DFT results

CdPTe<sub>3</sub> in R-3, 2D slab, 1L nanosheet by PW91 -> E<sub>vac</sub> − E<sub>CBM</sub> 4.40 eV
InTe in C2/m, (110) surface, 12.4 Å film by DFT-PBE -> E<sub>vac</sub> − E<sub>CBM</sub> 4.89 eV
AlIn2N3 in Cmc21 by DFT-PBEsol -> highest zone-center phonon frequency of the computed cell 679.0 cm-1, ΔH<sub>mix</sub> relative to AlN (P63mc) and InN (P63mc) 10.48 meV atom⁻¹
ordered Mg<sub>0.2</sub>Zn<sub>0.8</sub>O in I4/mmm, Sn<sub>Zn</sub> center (site 2 of 2), substitution level 1/20 by PET-OMat-S+D3(BJ) (machine-learned potential) -> substitution energy E<sub>sub</sub> 1.91 eV
MnFe<sub>3</sub> in P-6m2 by DFT-PBEsol -> electronic DOS in a window of about ±0.2 eV centered on the Fermi energy 1.195 states/eV per atom, average Fermi velocity 3.180 10⁵ m/s
ordered Ga<sub>0.5</sub>Al<sub>0.5</sub>N in Pm, O<sub>N</sub> center (site 6 of 6), substitution level 1/12 by DFT-PBEsol -> substitution energy E<sub>sub</sub> -1.11 eV
Cd3ZnSe2Te2 in Cmm2 by PBE+D4 -> formation energy from the elements -0.47 eV atom⁻¹
ordered InP<sub>0.2</sub>As<sub>0.8</sub>(11-20) surface in R3m, 6.4 Å slab by DFT-r2SCAN -> specific surface energy 0.63 J/m^2
3R-MoSSe, 2D slab, 2-layer-thick film by DFT-r2SCAN (remark: doubtful) -> ionisation energy 5.97 eV
ThFe<sub>2</sub>CSi in Cmcm, neutral Th<sub>Fe</sub> center, 30-atom supercell, referenced to the pure elements by SevenNet-l3i5 (machine-learned potential) -> defect formation energy 3.17 eV
Li<sub>3</sub>As in Fm-3m, neutral v<sub>Li</sub> center (next to 8 Li), 64-atom cell, Li-rich growth conditions by DFT-PBE -> defect formation energy 0.67 eV
NiCu<sub>5</sub>(010) surface in C2/m, 15.1 Å slab by DFT-r2SCAN -> electronic DOS in a window of about ±0.2 eV centered on the Fermi energy 0.427 states/eV per atom